DFT results

Crystal; Symmetry; Case; Functional; Remark; Result; measured
KLiTlAs; R3m; keeping the KLiTlSb lattice; PBEsol; -; "C33 14.40 GPa; C44 5.03 GPa; ν (Hill average) 0.243; polycrystalline longitudinal elastic wave velocity vl 2.089 km/s; S-wave velocity of the polycrystalline material 1.217 km/s; Debye temperature from elastic wave velocities 127.4 K"; -
ErIrSi₃; I4mm; -0.8% uniaxial deformation along [001]; r²SCAN; -; volume per atom 16.9 Å3/atom; -
InGaSb₂; R3̄m; -; r²SCAN; -; enthalpy of formation 0.01 eV/atom; -
Sb₄Se₃; R3̄m; -; HSE06+D3(BJ); -; volume per atom 26.3 Å3/atom; -
Nb₁₀W; C2/m; -; PBEsol; without LO-TO splitting; top zone-centre optical mode 222 cm^-1; -
BiSbO₄ (bismuth antimonate); Cmmm; -; HSE06; -; "optical absorption threshold at 10 per micron 3.239 eV; reflectivity at 589 nm 16.75 %; n(589 nm) 2.386; absorption index k at 589 nm 0.000; n(193 nm) 2.252; absorption index k at 193 nm 0.757"; -
Ba₂FePtO₆; Fm3̄m; -; PBEsol; -; volume per atom 12.6 Å3/atom; -
MoRh₂Ga; I4/mmm; -; MACE-MPA-0 (machine-learned potential); -; lowest zone-centre optic mode frequency (negative when imaginary) 92.17 cm^-1; -
HgCdZn₅O₇; R3m; -; PBEsol; -; "ρ_calc 6.824 g/cc; avg. NN distance rNN 2.002 Å; unit cell dimension a 3.285 Å; lattice parameter c 58.74 Å; mean distance d_avg of the 4 nearest atoms from the Hg site 2.235 Å"; -
SiO₂ (silicon(IV) oxide); P1; -1% uniaxial deformation along [100]; PET-OMat-S+D3(BJ) (machine-learned potential); -; "ΔE vs. the undeformed cell 0.553 meV per atom; uniaxial stress σ (positive in tension) -1.014 GPa"; -
CuAgAl2Te4; Aem2; -; PET-MAD-S 1.6 (machine-learned potential); -; volume per atom 29.2 Å3/atom; -
RbSc₂TlSe₄; P6̄m2; -; rSCAN; -; volume per atom 26.8 Å3/atom; -
K₄Mg₂SnSi; Amm2; -; PBEsol; -; lowest zone-centre optic mode frequency (negative when imaginary) 61.60 cm^-1; -
CaIrAl₄Si₂; P4/mmm; shear strain of +1.2% between the [100] and [001] directions; r²SCAN; -; calculated bandgap energy 0.00 eV; -
AgTlRuF₆; F4̄3m; -; r²SCAN; -; "ρ_calc 6.376 g/cc; avg. NN distance rNN 2.144 Å; unit cell dimension a 8.190 Å; mean distance d_avg of the 12 nearest atoms from the Ag site 2.898 Å"; -
Mn₃Au₄In; I4/mmm; -; PBEsol; not the ground state; calculated bandgap energy 0.00 eV; -
Pt₂Ni₃Pb₄; P3m1; -1.5% isotropic strain within the (0001) plane; MS-B86bl; -; D(E) averaged from about 0.2 eV below to about 0.2 eV above EF 0.511 states/eV per atom; -
KSmSe₂; R3̄m; +1% uniaxial deformation along [112̄0]; PET-OMat-S (machine-learned potential); -; "ΔE vs. the undeformed cell 0.545 meV per atom; uniaxial stress σ (positive in tension) 0.578 GPa"; -
VSn₃S₇Te; P3m1; -; r2SCAN+rVV10; -; "D(E) averaged from about 0.4 eV below to about 0.4 eV above EF 0.351 states/eV per atom; spin polarization near the Fermi level 60.82 %; maximum spin magnetic moment on a single atom 1.479 μB"; -
CuAg2N; C2/m; -; PBEsol; -; D(E) averaged from about 0.2 eV below to about 0.2 eV above EF 0.434 states/eV per atom; -
NbMoAuAl5; Pmm2; -; r2SCAN+SOC; -; D(E) averaged from about 0.2 eV below to about 0.2 eV above EF 0.317 states/eV per atom; -
K2Li2SrP2; R-3m; -; HSE06; doubtful: it includes the strain energy of another functional's geometry; enthalpy of formation -0.65 eV/atom; -
Cd₆Mg₂Se₅Te₃; P3m1; -; r²SCAN; -; "ρ_calc 5.084 g/cc; avg. NN distance rNN 2.670 Å; unit cell dimension a 4.430 Å; lattice parameter c 28.84 Å; mean distance d_avg of the 4 nearest atoms from the Mg site 2.667 Å"; -
In₂Te₃ (indium sesquitelluride); Cmc2₁; +1% isotropic strain within the (001) plane; HSE12; -; calculated bandgap energy 1.01 eV; unstrained In2Te3 (sphalerite, high-temperature, F-43m): band gap 1.0 eV (298 K, approximate)